Simulation summary

crystal, symmetry, theory, n(In 5p) per atom summed over filled states, centre of gravity of the occupied In 5p states with respect to the Fermi energy [eV]
Y5Au4In, P4/mmm, r²SCAN, 2.4, -2.12